DFT results

Formula  Case  Functional  Remark  Result
bare α-Al2O3(1-102)  ordered monolayer of the thiol C6H6S (R-SH → RS* + H*, R = phenyl, H* on a surface anion)  r2SCAN+rVV10 on rev-vdW-DF2 geometries  not checked against measurements; a small difference, which magnifies errors  energy change per molecule added on taking the packing density from 2.74 to 4.11 per nm² (negative if energy is released) -1.1 eV
bare Ti(0001)  ordered monolayer of the thiol C6H6S (R-SH → RS* + ½ H2, R = phenyl)  BEEF-vdW on rev-vdW-DF2 geometries  not checked against measurements; r2SCAN+rVV10's magnetism here may be an artefact; a small difference, which magnifies errors; at one density or more, a ring has leant over, and binds through its carbons; at one density or more, a packing with broken molecules is lower, so the layer may not last; at one density or more, without spin, though the layer may be magnetic  energy change per molecule added on taking the packing density from 3.37 to 3.85 per nm² (negative if energy is released) -6.7 eV
4H-polytype SiC(0001) with every topmost Si atom bearing one OH  ordered monolayer of the silanetriol C12H12O3Si (O-H* + R-Si(OH)3 → O-Si(OH)2R* + H2O, R = biphenyl-4-yl)  BEEF-vdW on rev-vdW-DF2 geometries  not checked against measurements; on the hexagonally stacked one of this polytype's two terraces; the silanes aren't cross-linked; a small difference, which magnifies errors; at one density or more, a packing that reacted further is lower, so the layer may not last  energy change per molecule added on taking the packing density from 4.07 to 4.88 per nm² (negative if energy is released) 6.9 eV
unfunctionalized MgO(100)  ordered monolayer of the phosphonic acid C8H19O3P (R-PO(OH)2 → RPO3H* + H*, R = octyl, H* on a surface anion)  BEEF-vdW on rev-vdW-DF2 geometries  not checked against measurements; a small difference, which magnifies errors; at one density or more, protons moved, so the layer isn't quite the equation's product; at one density or more, the molecules pull a cation off the surface, and may etch it  energy change per molecule added on taking the packing density from 3.79 to 4.55 per nm² (negative if energy is released) -4.7 eV
pristine (110) facet of W  ordered monolayer of the thiol C7H8S (R-SH → RS* + ½ H2, R = benzyl)  BEEF-vdW on rev-vdW-DF2 geometries  not checked against measurements; a small difference, which magnifies errors  energy change per molecule added on taking the packing density from 3.54 to 4.04 per nm² (negative if energy is released) 0.3 eV; energy change per molecule added on taking the packing density from 4.04 to 4.72 per nm² (negative if energy is released) -3.7 eV
bare rutile TiO2(110)  ordered monolayer of the thiol C2H6S (R-SH → RS* + H*, R = ethyl, H* on a surface anion)  BEEF-vdW on rev-vdW-DF2 geometries  not checked against measurements; sensitive to the slab's thickness; a small difference, which magnifies errors; at one density or more, not every molecule is bonded to the surface; at one density or more, protons moved, so the layer isn't quite the equation's product  energy change per molecule added on taking the packing density from 3.49 to 5.23 per nm² (negative if energy is released) -0.2 eV
pristine (111) facet of Rh  ordered monolayer of the carboxylic acid C3H6O2 (R-COOH → RCOO* + ½ H2, R = ethyl)  BEEF-vdW on rev-vdW-DF2 geometries  not checked against measurements; a small difference, which magnifies errors  energy change per molecule added on taking the packing density from 4.02 to 4.60 per nm² (negative if energy is released) -0.4 eV; energy change per molecule added on taking the packing density from 4.60 to 5.36 per nm² (negative if energy is released) 0.0 eV
bare hexagonal La2O3(0001)  ordered monolayer of the phosphonic acid C12H27O3P (R-PO(OH)2 → RPO3H* + H*, R = dodecyl, H* on a surface anion)  optB88-vdW on rev-vdW-DF2 geometries  not checked against measurements; a small difference, which magnifies errors; at one density or more, protons moved, so the layer isn't quite the equation's product; at one density or more, includes a rearrangement of the surface  energy change per molecule added on taking the packing density from 2.99 to 3.74 per nm² (negative if energy is released) -4.7 eV; energy change per molecule added on taking the packing density from 3.74 to 4.99 per nm² (negative if energy is released) -0.2 eV
bare Co(0001)  ordered monolayer of the sulfonic acid C6H6O3S (R-SO3H → RSO3* + ½ H2, R = phenyl)  rev-vdW-DF2  not checked against measurements; a small difference, which magnifies errors  energy change per molecule added on taking the packing density from 3.17 to 3.81 per nm² (negative if energy is released) -1.9 eV; energy change per molecule added on taking the packing density from 3.81 to 4.76 per nm² (negative if energy is released) -1.6 eV
pristine (10$\bar{1}$0) facet of Ru  ordered monolayer of the phosphonic acid C4H11O3P (R-PO(OH)2 → RPO3H* + ½ H2, R = butyl)  BEEF-vdW on rev-vdW-DF2 geometries  not checked against measurements; a small difference, which magnifies errors  energy change per molecule added on taking the packing density from 3.49 to 4.36 per nm² (negative if energy is released) -2.4 eV
unfunctionalized NiAl(110)  ordered monolayer of the thiol C11H24OS (R-SH → RS* + ½ H2, R = 11-hydroxyundecyl)  BEEF-vdW on rev-vdW-DF2 geometries  not checked against measurements; a small difference, which magnifies errors  energy change per molecule added on taking the packing density from 3.46 to 4.33 per nm² (negative if energy is released) -1.3 eV
hydrogen-terminated silicon (111) surface with a single hydrogen atom on every outermost silicon atom  ordered monolayer of the alkene C13H24 (Si-H* + R-CH=CH2 → Si-CH2CH2R*, R = undec-10-enyl)  rev-vdW-DF2  not checked against measurements; a small difference, which magnifies errors  energy change per molecule added on taking the packing density from 3.13 to 3.91 per nm² (negative if energy is released) -2.6 eV; energy change per molecule added on taking the packing density from 3.91 to 5.21 per nm² (negative if energy is released) 0.5 eV